First-principles data

alpha-quartz SiO2 [P3221], interstitial N, charge 0, spin 1/2, about C1 symmetry by hybrid DFT (HSE06) → total net spin on nitrogen atoms 0.36 electrons, total net spin on oxygen atoms 0.62 electrons, total net spin on silicon atoms 0.02 electrons
elementary step SiHF₂* → SiF₂* + H* on the Ru/Si-terminated (110) surface of RuSi in the CsCl structure type by harmonic transition-state theory on r2SCAN+rVV10//rev-vdW-DF2 (remark: the same calculation in rev-vdW-DF2 missed its lab check on barriers) → log10 of the forward rate constant in s⁻¹ at 200 °C 7.9, log10 of the forward rate constant in s⁻¹ at 300 °C 8.9, log10 of the forward rate constant in s⁻¹ at 400 °C 9.7, log10 of the reverse rate coefficient in s⁻¹ per surface site at 300 °C, for unit coverages of the reacting species 10.3
amorphous InGaZnO4 of low density (5.53 g/cm³), O atom (neighbours In at 2.03 Å (which has 6 O), In at 2.04 Å (5 O), In at 2.19 Å (5 O)), defect-free, quenched sample 4, 1 eV broadening, energy scale calibrated to ZnO's measured peak by LAK with a full core hole on r2SCAN geometries (remark: such values missed their lab check; a learned potential made the glass) → rising-edge energy at 0.25 Mb in the O K-edge absorption spectrum 530.94 eV, E_centroid (O K-edge XAS, 528–548 eV) 538.33 eV, energy position of peak 1 of 5 in the O K-edge X-ray absorption near-edge structure 532.3 eV, O K-edge absorption peak energy (2nd of 5 peaks) 534.2 eV, O K-edge absorption peak energy (3rd of 5 peaks) 536.7 eV, O K-edge NEXAFS peak position (4th of 5) 539.6 eV
gas-phase reaction GaMe2(hfac) → GaMe2 + hfac, hfac: hexafluoroacetylacetonato by ωB97M(2)//PBE0-D3(BJ) (remark: not checked against measurements) → bond dissociation enthalpy at 298 K 482.8 kJ/mol
gas-phase reaction CrO2Et2 → CrO2Et + Et by a collision-limit estimate on ωB97M(2)//PBE0-D3(BJ) (remark: not checked against measurements) → log10 of an upper bound on the high-pressure rate constant in s⁻¹ at 200 °C -4.9, log10 of an upper bound on the high-pressure rate constant in s⁻¹ at 300 °C -0.6, log10 of an upper bound on the high-pressure rate constant in s⁻¹ at 400 °C 2.5
reaction Ni(iPr-dad)2* → Ni(iPr-dad)* + iPr-dad* on Al/Ni-terminated NiAl(110), iPr-dad: 1,4-diisopropyl-1,4-diazabutadiene by r2SCAN+rVV10//rev-vdW-DF2 (remark: the same calculation in rev-vdW-DF2 missed its lab check; DFT didn't follow the whole path) → activation energy from the adsorbed reactant 0.36 eV, Ea,app (from the gas-phase reactant) -0.87 eV
hexagonal Si₂Ta [P6₂22], platinum diffusing by the vacancy mechanism, replacing tantalum, with a tantalum-site vacancy as its partner by DFT (r2SCAN) → Bader charge on Pt in the most stable configuration -1.18 e, magnetic moment of Pt in the lowest-energy state 0.0 Bohr magnetons, ground-state relaxation volume -5.7 Å^3, shortest Pt–Si interatomic distance in the most stable configuration 2.52 Å, shortest Pt–Ta interatomic distance in the most stable configuration 3.21 Å
F-atom loss on electron ionization of gaseous SnF₂(NH₂) (products: SnF(NH₂)⁺ + F + 2 e⁻) by ωB97M-V//ωB97X-D3(BJ) (remark: not checked against measurements) → thermodynamic threshold (T = 0 K) 11.97 eV
hexagonal Al₃Ir [P6₃/mmc], Ir on Al's site paired with one Al vacancy by DFT (r2SCAN) (remark: this method missed its lab check on diffusion in compounds; a lower path may exist; a lower form of the defect may exist; the crystal distorts easily, so it may depend on the cell) → Em in the basal plane 1.22 eV, activation energy for basal migration, measured from the lowest-lying metastable configuration on the path 0.80 eV, migration barrier along c 2.47 eV
Ti2N [P42/mnm], dissolved Ta, rich limits set by the pure elements or spontaneous vacancies, ignoring other compounds by PBEsol on r2SCAN geometries (remark: the same calculation in r2SCAN missed its lab check) → equilibrium activation energy Q for diffusion via Ti vacancies in the Ti-rich limit, measured from its lowest-energy site 7.00 eV, equilibrium activation energy for diffusion by the Ti vacancy mechanism, relative to its most stable site (N-rich limit) 4.79 eV
an interstitial O2 molecule in amorphous Ga2O3, at a site beside a void where it rests at charge 0 as a triplet O2 molecule, with O bonded to no metal, and O bonded to no metal, Fermi level at the conduction band minimum, against O2 gas by hybrid DFT (HSE06) (remark: a learned potential made the glass; not checked against measurements, and a related check on crystals missed; without dispersion; one site in one model) → formation energy in charge state 0 0.14 eV, formation energy in charge state -1 -0.02 eV, formation energy in charge state -2 -0.82 eV
bare a-Al₂O₃, reaction Ru(EtCp)2 → Ru(EtCp)* + EtCp* (Ru(EtCp)2 = bis(ethylcyclopentadienyl)ruthenium), cell footprint 1.11 nm², gas pressure set to 10 Pa by transition-state theory on rev-vdW-DF2//r2SCAN+rVV10 (remark: this method missed its lab check on sticking probabilities; one patch of a glass that a learned potential made; the saddle covers only part of the step) → log10 of the reverse rate constant in s⁻¹ at 250 °C 8.9
amorphous ternary oxide containing indium and zinc in a mole ratio of 1 to 5, O atom (bonded to 4 Zn; 2.82 Å from the defect) at interstitial H (charge -1; as a hydroxyl; nearest metals Zn at 2.4 Å, Zn at 2.5 Å, Zn at 2.5 Å, Zn at 2.5 Å and Zn at 2.6 Å) by LAK on r2SCAN geometries (remark: such values missed their lab check; a learned potential made the glass; it may ionize in a larger cell; metals trap two of the electrons, and in HSE06 such forms are almost never as stable as charge +1; the sign means little, as η is near 1) → NQCC C_Q for ¹⁷O 2.37 MHz
hexagonal Ru [P6₃/mmc], jump of one solute Zn atom into a neighboring Ru vacancy, jump distance 2.7 Å, fractional displacement (1, 1, 0) by PBEsol + a wind-force scattering model (remark: the same calculation in r2SCAN missed its lab check; its sign is often wrong in transition metals) → K (= Z*w·ρ, j ∥ jump direction, negative along the electron flow) 36 μΩ-cm
CH₃CH₂CH₂ on (131)-oriented C54 TiSi₂ with a mixed Si/Ti terminating layer (crystal axes chosen so that a < b < c) by optB88-vdW//rev-vdW-DF2 (remark: the same calculation in rev-vdW-DF2 missed its lab check) → formation energy relative to CH₄(g) and H₂(g) 1.08 eV
wurtzite AlN with B on an Al site and O on an N site, paired, at the 180° domain wall on (10-10), inversion domain boundary of zigzag IDB* type, charge state +1, defect occupying (0.333, 0.667, 0) and (0.333, 0.667, -0.5) in paraelectric-cell coordinates, wall area per defect 93 Å², wall advancing as a flat plane by LDA on r2SCAN+rVV10 geometries (remark: not checked against measurements; uncorrected for its images' field, which can attract the wall) → easier-direction activation barrier for a domain-wall step across the defect 2.074 eV, energy barrier for the domain wall to step through the defect in the harder direction 2.173 eV, overall DW propagation barrier across the defect site (easier direction) 2.976 eV, overall barrier to wall passage through the defect, higher-barrier direction 3.391 eV